DFT results

r2SCAN ΔSCF on r2SCAN+rVV10 geometries gives a surface Hf atom (bonded to 6 O, and to N of the adsorbate; 3.0 Å below the adsorbate-free surface's top heavy atom) beside intact adsorbed aniline on amorphous HfO2 with 6.7 OH per nm² (coverage 0.84 per nm²) (remark: its lab check passed, but had no case like this; one small patch, and a learned potential made the glass; less sure for a transition metal in a compound) a XPS chemical shift of Hf 4f7/2 from the substrate component of 0.31 eV, a Hf 4f7/2 initial-state shift vs. the substrate line of 0.22 eV and a final-state term of ΔEB(Hf 4f7/2) relative to the substrate peak of 0.09 eV.